Computed values

* Ga6IrRh5 (Immm): r²SCAN spectral reflectance R(λ) at 450 nm 47 %, spectral reflectance R(λ) at 550 nm 47 %, spectral reflectance R(λ) at 633 nm 44 %, spectral reflectance R(λ) at 650 nm 44 %
* Al3CuPt4La2 (P-4m2): r²SCAN spectral reflectance R(λ) at 450 nm 52 %, spectral reflectance R(λ) at 550 nm 49 %, spectral reflectance R(λ) at 633 nm 59 %, spectral reflectance R(λ) at 650 nm 60 %
* CuY6S4 (Cmcm): r²SCAN spectral reflectance R(λ) at 450 nm 29 %, spectral reflectance R(λ) at 550 nm 46 %, spectral reflectance R(λ) at 633 nm 58 %, spectral reflectance R(λ) at 650 nm 60 %
* AlCu14Si (Amm2): r²SCAN spectral reflectance R(λ) at 450 nm 62 %, spectral reflectance R(λ) at 550 nm 73 %, spectral reflectance R(λ) at 633 nm 76 %, spectral reflectance R(λ) at 650 nm 77 %
* NiSc3B7 (Cmcm): r²SCAN spectral reflectance R(λ) at 450 nm 40 %, spectral reflectance R(λ) at 550 nm 41 %, spectral reflectance R(λ) at 633 nm 41 %, spectral reflectance R(λ) at 650 nm 41 %
* Ni2AgSe3 (P-3m1): r²SCAN spectral reflectance R(λ) at 450 nm 50 %, spectral reflectance R(λ) at 550 nm 52 %, spectral reflectance R(λ) at 633 nm 54 %, spectral reflectance R(λ) at 650 nm 55 %
* Zn5OsSc6 (Cmmm): r²SCAN spectral reflectance R(λ) at 450 nm 49 %, spectral reflectance R(λ) at 550 nm 48 %, spectral reflectance R(λ) at 633 nm 46 %, spectral reflectance R(λ) at 650 nm 46 %
* In3Mg5Ba2 (P-4m2): r²SCAN spectral reflectance R(λ) at 450 nm 61 %, spectral reflectance R(λ) at 550 nm 56 %, spectral reflectance R(λ) at 633 nm 57 %, spectral reflectance R(λ) at 650 nm 57 %